| crystal | symmetry | theory | result |
|---|---|---|---|
| Ba2NiTeO6 | No. 12 | r²SCAN+U | volumetric mass density 6.61 g/cm^3; E_compound − E_competing phases -36 meV per atom |
| BaPd3Ti4O12 | No. 197 | r2SCAN meta-GGA | volumetric mass density 6.34 g/cm^3; E_compound − E_competing phases 154 meV per atom; cohesive energy 5.75 eV atom⁻¹ |
| BiHg2Te4 | No. 164 | r²SCAN+rVV10 | volumetric mass density 7.55 g/cm^3; E_compound − E_competing phases 130 meV per atom; cohesive energy 2.06 eV atom⁻¹; electronic density of states at the Fermi level N(EF) 0.56 per eV per atom |
| Ti2NS2 | No. 164 | vdW-DF-cx | volumetric mass density 4.01 g/cm^3; E_compound − E_competing phases 50 meV per atom; electronic density of states at the Fermi level N(EF) 0.31 per eV per atom |
| Ca2V2O7 | No. 14 | r²SCAN+U | volumetric mass density 3.01 g/cm^3; E_compound − E_competing phases 24 meV per atom |
| CsLa2ZnTe4I | No. 140 | r2SCAN meta-GGA | volumetric mass density 5.73 g/cm^3; E_compound − E_competing phases 83 meV per atom; cohesive energy 3.75 eV atom⁻¹ |
| ordered Sn0.8Ge0.2Se | No. 62 | r²SCAN+rVV10 | volumetric mass density 5.90 g/cm^3; E_compound − E_competing phases 9 meV per atom; cohesive energy 3.57 eV atom⁻¹ |
| NaMo3Tc3Te3Se3S2 | R3 | r²SCAN+rVV10 | volumetric mass density 6.56 g/cm^3; E_compound − E_competing phases -15 meV per atom; cohesive energy 4.72 eV atom⁻¹ |